Simulation summary

We ran r2SCAN+rVV10 on a free-standing (011) film of 8 cation layers cut from polar orthorhombic (Pca21) HfO2 (polar axis c, with 3 × (O added as a peroxide) on each face per 37 Å² cell) (remark: not checked against measurements) and found that its bulk energy difference ΔE, parent phase minus monoclinic (P21/c) phase is 44.8 meV per cation and its vacuum level (VL) offset of the +P face with respect to the −P face is -1.24 eV.